crystal; system; theory; remark; ΔE_seg, most stable site, referenced to the like site in bulk CoSi2 (negative for binding) [eV]
Cl substituting for Si at the Σ9 (221)[1-10] symmetric tilt grain boundary in fluorite CoSi2; 0.79 at/nm² of solute; DFT-r2SCAN; not checked against measurements; -1.11